First-principles data

With DFT-PBEsol, we obtain for Cl at the [-111] Σ13 (431) symmetric tilt grain boundary in bcc Mo (Γ = 1/1.01 atoms/nm²) (remark: the same calculation in r2SCAN missed its lab check) a min E_seg vs. substitutional solute in bulk Mo (E_seg < 0: segregation favored) of -1.50 eV.